Computed values

Task: estimate the r2SCAN result for Ge at the Mo Σ3 (111) symmetric tilt GB with [1-10] tilt axis (bcc) (energetically preferred site, 0.69 nm² of boundary area per solute atom).
Answer: distance from the Ge solute to the nearest Mo atom 2.46 Å, atoms-in-molecules (AIM) charge of the Ge solute atom -0.75 e and Voronoi volume of the Ge solute 15.2 Å³